| Formula | Symmetry | Case | Method | Result | expt. |
|---|---|---|---|---|---|
| FeB-type LaSi | Pnma | - | r2SCAN+rVV10 | density ρ 5.41 g/cm3; cohesive energy (E_coh) 5.34 eV atom⁻¹ | density = 5.386 g/cm³ (orthorhombic, X-ray density) |
| K3BP2 | P2_1/c | - | r2SCAN+rVV10 | density ρ 1.77 g/cm3; energy relative to competing phases 17 meV atom⁻¹; cohesive energy (E_coh) 3.22 eV atom⁻¹ | K3BP2 (monoclinic): density = 1.802 g/cm³ (single crystal, X-ray density) |
| Ni3In2Ga | P6/mmm | - | r2SCAN | density ρ 8.18 g/cm3; energy relative to competing phases 46 meV atom⁻¹; cohesive energy (E_coh) 3.84 eV atom⁻¹; electronic density of states at the Fermi level N(E_F) 0.37 per eV per atom | - |
| YScCCl2 | R3m | - | r2SCAN+rVV10 | density ρ 3.63 g/cm3; energy relative to competing phases 30 meV atom⁻¹; cohesive energy (E_coh) 5.62 eV atom⁻¹ | - |
| aluminum orthovanadate | Fd-3m | - | r2SCAN | density ρ 3.60 g/cm3; energy relative to competing phases 164 meV atom⁻¹; cohesive energy (E_coh) 5.97 eV atom⁻¹ | - |
| Nb2NF7 | Ima2 | - | r2SCAN+D4 | density ρ 3.77 g/cm3; energy relative to competing phases 35 meV atom⁻¹ | - |
| Sr2Hg2U3O12 | P-3m1 | - | r2SCAN | density ρ 8.85 g/cm3; energy relative to competing phases 4 meV atom⁻¹; cohesive energy (E_coh) 5.79 eV atom⁻¹ | - |
| RbSrBi | Pnma | - | r2SCAN+rVV10 | density ρ 4.90 g/cm3; energy relative to competing phases -49 meV atom⁻¹; cohesive energy (E_coh) 2.66 eV atom⁻¹ | - |
| Li2SiN2 | I-42d | - | r2SCAN+rVV10 | density ρ 2.59 g/cm3; cohesive energy (E_coh) 4.64 eV atom⁻¹ | - |
| LiTe3 | I4/mmm | - | r2SCAN+rVV10 | density ρ 5.55 g/cm3; cohesive energy (E_coh) 2.66 eV atom⁻¹; electronic density of states at the Fermi level N(E_F) 0.245 per eV per atom | LiTe3 (trigonal, P-3c1): density = 5.53 g/cm³ (X-ray density) |
| Ti2Mo3S10 | Cm | - | r2SCAN | density ρ 4.06 g/cm3; energy relative to competing phases 144 meV atom⁻¹; cohesive energy (E_coh) 4.75 eV atom⁻¹; electronic density of states at the Fermi level N(E_F) 0.42 per eV per atom | - |
| vanadium monoantimonide | I4_1md | spin-restricted | r2SCAN | density ρ 7.64 g/cm3; cohesive energy (E_coh) 3.58 eV atom⁻¹; electronic density of states at the Fermi level N(E_F) 0.34 per eV per atom | - |
| ScRu2In | Fm-3m | - | LDA | density ρ 9.61 g/cm3; electronic density of states at the Fermi level N(E_F) 1.39 per eV per atom | - |
| NiCuZn | I4mm | - | r2SCAN | density ρ 8.95 g/cm3; cohesive energy (E_coh) 3.44 eV atom⁻¹; electronic density of states at the Fermi level N(E_F) 0.348 per eV per atom | - |
| Hg2NbCl7 | Cm | - | r2SCAN+rVV10 | density ρ 4.61 g/cm3; energy relative to competing phases 46 meV atom⁻¹; cohesive energy (E_coh) 2.94 eV atom⁻¹ | - |
| tin triphosphide | R-3m | - | r2SCAN | density ρ 4.13 g/cm3; energy relative to competing phases 4 meV atom⁻¹; cohesive energy (E_coh) 3.38 eV atom⁻¹; electronic density of states at the Fermi level N(E_F) 0.21 per eV per atom | density = 4.1 g/cm³ (273 K) |